Simulation summary

Cs3CeY2S6 (C2/m) | r2SCAN+rVV10 shifted to the HSE06 gap | photon energy hν at the 1 per micron onset of direct absorption: 3.21 eV | calculated excess of the optical onset over the energy gap: 0.43 eV | photon energy hν at the 10 per micron onset of direct absorption: 5.27 eV | direct absorption coefficient at 589 nm: 0.00 per μm | ideal solar conversion efficiency of a 0.5 micron thick PV cell without phonon-assisted absorption: 3.2 %
C12H14Cl2N2OS (P-1) | r2SCAN+rVV10 shifted to the HSE06 gap | photon energy hν at the 1 per micron onset of direct absorption: 3.85 eV | calculated excess of the optical onset over the energy gap: 0.00 eV | photon energy hν at the 10 per micron onset of direct absorption: 4.05 eV | direct absorption coefficient at 589 nm: 0.00 per μm | ideal solar conversion efficiency of a 0.5 micron thick PV cell without phonon-assisted absorption: 0.1 %
K2Cr2SnO6 (C2/m) | r2SCAN+U shifted to the HSE06 gap | photon energy hν at the 1 per micron onset of direct absorption: 5.03 eV | calculated excess of the optical onset over the energy gap: 0.25 eV | photon energy hν at the 10 per micron onset of direct absorption: 5.37 eV | direct absorption coefficient at 589 nm: 0.00 per μm | ideal solar conversion efficiency of a 0.5 micron thick PV cell without phonon-assisted absorption: 0.0 %
BaPb2IF5 (P4/nmm) | r2SCAN shifted to the HSE06 gap + spin-orbit coupling | photon energy hν at the 1 per micron onset of direct absorption: 3.57 eV | calculated excess of the optical onset over the energy gap: 0.16 eV | photon energy hν at the 10 per micron onset of direct absorption: 3.95 eV | direct absorption coefficient at 589 nm: 0.00 per μm | ideal solar conversion efficiency of a 0.5 micron thick PV cell without phonon-assisted absorption: 0.9 %
C14H12CdN4OS2 (C2/c) | r2SCAN+rVV10 shifted to the HSE06 gap | photon energy hν at the 1 per micron onset of direct absorption: 4.10 eV | calculated excess of the optical onset over the energy gap: 0.02 eV | photon energy hν at the 10 per micron onset of direct absorption: 4.48 eV | direct absorption coefficient at 589 nm: 0.00 per μm | ideal solar conversion efficiency of a 0.5 micron thick PV cell without phonon-assisted absorption: 0.0 %
ordered K0.5Na0.5GaI2 (P2/m) | r2SCAN+rVV10 shifted to the HSE06 gap | photon energy hν at the 1 per micron onset of direct absorption: 3.47 eV | calculated excess of the optical onset over the energy gap: 0.31 eV | photon energy hν at the 10 per micron onset of direct absorption: 4.11 eV | direct absorption coefficient at 589 nm: 0.00 per μm | ideal solar conversion efficiency of a 0.5 micron thick PV cell without phonon-assisted absorption: 1.9 %
Y6O5F8 (P21/c) | r2SCAN shifted to the HSE06 gap | photon energy hν at the 1 per micron onset of direct absorption: 7.22 eV | calculated excess of the optical onset over the energy gap: 0.42 eV | photon energy hν at the 10 per micron onset of direct absorption: 7.62 eV | direct absorption coefficient at 589 nm: 0.00 per μm | ideal solar conversion efficiency of a 0.5 micron thick PV cell without phonon-assisted absorption: 0.0 %
C16H12Cl4N2 (P21/c) | r2SCAN+rVV10 shifted to the HSE06 gap | photon energy hν at the 1 per micron onset of direct absorption: 3.11 eV | calculated excess of the optical onset over the energy gap: 0.12 eV | photon energy hν at the 10 per micron onset of direct absorption: 3.11 eV | direct absorption coefficient at 589 nm: 0.00 per μm | ideal solar conversion efficiency of a 0.5 micron thick PV cell without phonon-assisted absorption: 3.0 %
beta-MnB4O7 | r2SCAN+U shifted to the HSE06 gap | photon energy hν at the 1 per micron onset of direct absorption: 6.68 eV | calculated excess of the optical onset over the energy gap: 0.11 eV | photon energy hν at the 10 per micron onset of direct absorption: 8.13 eV | direct absorption coefficient at 589 nm: 0.00 per μm | ideal solar conversion efficiency of a 0.5 micron thick PV cell without phonon-assisted absorption: 0.0 %
ZnSbO2Cl (P21/m) | r2SCAN+rVV10 shifted to the HSE06 gap | photon energy hν at the 1 per micron onset of direct absorption: 4.30 eV | calculated excess of the optical onset over the energy gap: 0.40 eV | photon energy hν at the 10 per micron onset of direct absorption: 4.81 eV | direct absorption coefficient at 589 nm: 0.00 per μm | ideal solar conversion efficiency of a 0.5 micron thick PV cell without phonon-assisted absorption: 0.0 %
(NH4)2VO(P2O7) (P4bm) | r2SCAN+U+rVV10 shifted to the HSE06 gap | photon energy hν at the 1 per micron onset of direct absorption: 5.44 eV | calculated excess of the optical onset over the energy gap: 1.09 eV | photon energy hν at the 10 per micron onset of direct absorption: 7.20 eV | direct absorption coefficient at 589 nm: 0.00 per μm | ideal solar conversion efficiency of a 0.5 micron thick PV cell without phonon-assisted absorption: 0.0 %
RbTlAg2Cl4 (I222) | r2SCAN+rVV10 shifted to the HSE06 gap | photon energy hν at the 1 per micron onset of direct absorption: 3.64 eV | calculated excess of the optical onset over the energy gap: 0.68 eV | photon energy hν at the 10 per micron onset of direct absorption: 4.49 eV | direct absorption coefficient at 589 nm: 0.00 per μm | ideal solar conversion efficiency of a 0.5 micron thick PV cell without phonon-assisted absorption: 0.6 %
PrNdO2S (P3m1) | r2SCAN shifted to the HSE06 gap (remark: 4f levels left out) | photon energy hν at the 1 per micron onset of direct absorption: 4.75 eV | calculated excess of the optical onset over the energy gap: 0.82 eV | photon energy hν at the 10 per micron onset of direct absorption: 5.07 eV | direct absorption coefficient at 589 nm: 0.00 per μm | ideal solar conversion efficiency of a 0.5 micron thick PV cell without phonon-assisted absorption: 0.0 %
CsLaW2O8 (C2/c) | r2SCAN shifted to the HSE06 gap | photon energy hν at the 1 per micron onset of direct absorption: 5.41 eV | calculated excess of the optical onset over the energy gap: 0.13 eV | photon energy hν at the 10 per micron onset of direct absorption: 5.55 eV | direct absorption coefficient at 589 nm: 0.00 per μm | ideal solar conversion efficiency of a 0.5 micron thick PV cell without phonon-assisted absorption: 0.0 %
SrNi2TeO6 (R3) | r2SCAN+U shifted to the HSE06 gap | photon energy hν at the 1 per micron onset of direct absorption: 4.08 eV | calculated excess of the optical onset over the energy gap: 0.50 eV | photon energy hν at the 10 per micron onset of direct absorption: 4.67 eV | direct absorption coefficient at 589 nm: 0.00 per μm | ideal solar conversion efficiency of a 0.5 micron thick PV cell without phonon-assisted absorption: 0.1 %
K2TlLaBr6 (R3) | r2SCAN shifted to the HSE06 gap + spin-orbit coupling | photon energy hν at the 1 per micron onset of direct absorption: 4.77 eV | calculated excess of the optical onset over the energy gap: 0.10 eV | photon energy hν at the 10 per micron onset of direct absorption: 5.02 eV | direct absorption coefficient at 589 nm: 0.00 per μm | ideal solar conversion efficiency of a 0.5 micron thick PV cell without phonon-assisted absorption: 0.0 %
Na2Pt(OH)6 (P-3) | r2SCAN+rVV10 shifted to the HSE06 gap | photon energy hν at the 1 per micron onset of direct absorption: 4.91 eV | calculated excess of the optical onset over the energy gap: 0.42 eV | photon energy hν at the 10 per micron onset of direct absorption: 5.13 eV | direct absorption coefficient at 589 nm: 0.00 per μm | ideal solar conversion efficiency of a 0.5 micron thick PV cell without phonon-assisted absorption: 0.0 %
CsPaTeO6 (Imma) | r2SCAN shifted to the HSE06 gap | photon energy hν at the 1 per micron onset of direct absorption: 4.56 eV | calculated excess of the optical onset over the energy gap: 0.56 eV | photon energy hν at the 10 per micron onset of direct absorption: 5.29 eV | direct absorption coefficient at 589 nm: 0.00 per μm | ideal solar conversion efficiency of a 0.5 micron thick PV cell without phonon-assisted absorption: 0.0 %
Cd3In2Br8 (C2/m) | r2SCAN+rVV10 shifted to the HSE06 gap | photon energy hν at the 1 per micron onset of direct absorption: 3.15 eV | calculated excess of the optical onset over the energy gap: 0.11 eV | photon energy hν at the 10 per micron onset of direct absorption: 3.56 eV | direct absorption coefficient at 589 nm: 0.00 per μm | ideal solar conversion efficiency of a 0.5 micron thick PV cell without phonon-assisted absorption: 2.9 %
SrPbBr4 (P2/m) | r2SCAN shifted to the HSE06 gap + spin-orbit coupling | photon energy hν at the 1 per micron onset of direct absorption: 3.65 eV | calculated excess of the optical onset over the energy gap: 0.15 eV | photon energy hν at the 10 per micron onset of direct absorption: 3.81 eV | direct absorption coefficient at 589 nm: 0.00 per μm | ideal solar conversion efficiency of a 0.5 micron thick PV cell without phonon-assisted absorption: 0.7 %
Lu2ZnS4 (Pnma) | r2SCAN shifted to the HSE06 gap | photon energy hν at the 1 per micron onset of direct absorption: 3.87 eV | calculated excess of the optical onset over the energy gap: 0.52 eV | photon energy hν at the 10 per micron onset of direct absorption: 4.36 eV | direct absorption coefficient at 589 nm: 0.00 per μm | ideal solar conversion efficiency of a 0.5 micron thick PV cell without phonon-assisted absorption: 0.5 %
LiTl2VCl6 (C2/m) | r2SCAN+U+rVV10 shifted to the HSE06 gap | photon energy hν at the 1 per micron onset of direct absorption: 3.09 eV | calculated excess of the optical onset over the energy gap: 0.25 eV | photon energy hν at the 10 per micron onset of direct absorption: 4.15 eV | direct absorption coefficient at 589 nm: 0.00 per μm | ideal solar conversion efficiency of a 0.5 micron thick PV cell without phonon-assisted absorption: 0.9 %
Nd2O2(CN2) (P-3m1) | r2SCAN shifted to the HSE06 gap (remark: 4f levels left out) | photon energy hν at the 1 per micron onset of direct absorption: 5.40 eV | calculated excess of the optical onset over the energy gap: 0.43 eV | photon energy hν at the 10 per micron onset of direct absorption: 5.79 eV | direct absorption coefficient at 589 nm: 0.00 per μm | ideal solar conversion efficiency of a 0.5 micron thick PV cell without phonon-assisted absorption: 0.0 %
Na2TcH9 (P-62m) | r2SCAN shifted to the HSE06 gap | photon energy hν at the 1 per micron onset of direct absorption: 5.89 eV | calculated excess of the optical onset over the energy gap: 0.28 eV | photon energy hν at the 10 per micron onset of direct absorption: 6.04 eV | direct absorption coefficient at 589 nm: 0.00 per μm | ideal solar conversion efficiency of a 0.5 micron thick PV cell without phonon-assisted absorption: 0.0 %